DFT results

Formula	Case	Method	Remark	Result
OH-terminated amorphous HfO2 (6.7 OH nm⁻²)	reaction O-H* + HfCl4 → O-HfCl3* + HCl at a full inhibitor layer of butylphosphonic acid (bound by BuPO3H2 + OH* → PC4H10O3* + H2O; 3.3 per nm²), in-plane cell area 1.19 nm², pressure of the gas 10 Pa	transition-state theory on ωB97M-V//r2SCAN+rVV10	not checked against measurements; one patch of a glass that a learned potential made; the top may be a constrained point on the way into the layer; with estimated vibrations	log k (base 10, k in s⁻¹) for the surface reaction from the adsorbed state at 250 °C 2.7
OH-terminated amorphous SiO2 (4.1 OH nm⁻²)	reaction O-[C5H10F3Si]* + MoCl5 → O-MoCl4* + [C5H10F3Si]Cl at a full inhibitor layer of (dimethylamino)dimethyl(3,3,3-trifluoropropyl)silane (bound by SiMe2(C2H4CF3)(NMe2) + H* → SiC5H10F3* + C2H7N; 2.1 per nm²), in-plane cell area 1.45 nm², pressure of the gas 10 Pa	transition-state theory on HSE06-D3(BJ)//r2SCAN+rVV10	not checked against measurements; one patch of a glass that a learned potential made; the slab has a lower form; with estimated vibrations	log k (base 10, k in s⁻¹) for the surface reaction from the adsorbed state at 400 °C -4.9
bare W(110)	reaction MoCp2H2 → C10H11Mo* + H* (by C-H scission; MoCp2H2 = bis(cyclopentadienyl)dihydridomolybdenum) at a full inhibitor layer of bis(dimethylamino)dimethylsilane (bound by SiMe2(NMe2)2 → SiC4H12N* + C2H6N*; 1.3 per nm²), 1.48 nm² cell, gas at 10 Pa	transition-state theory on rev-vdW-DF2//r2SCAN+rVV10	not checked against measurements; an unconfirmed saddle; other bonds change too; the inhibitors move aside, over an unknown barrier; the top may be a constrained point on the way into the layer; with estimated vibrations	log k (base 10, k in s⁻¹) for the surface reaction from the adsorbed state at 250 °C 3.5; log kb (base 10, backward reaction, s⁻¹) at 250 °C 4.8; decadic logarithm of the reaction probability per incident molecule at 250 °C -8.8
Ru (0001), bare	reaction HfCp2Me2 → Hf(C5H5)Me2* + C5H5* (HfCp2Me2 = bis(cyclopentadienyl)dimethylhafnium) at a full inhibitor layer of acetic acid (bound by AcOH → C2H3O2* + ½ H2; 7.6 per nm²), in-plane cell area 1.57 nm², pressure of the gas 10 Pa	transition-state theory on rev-vdW-DF2//r2SCAN+rVV10	not checked against measurements; a structure isn't fully relaxed; a surface atom is drawn up, over an unknown barrier; from a constrained structure, not a true saddle; the inhibitors move aside, over an unknown barrier; the top may be a constrained point on the way into the layer; with estimated vibrations	log k (base 10, k in s⁻¹) for the surface reaction from the adsorbed state at 250 °C -52.0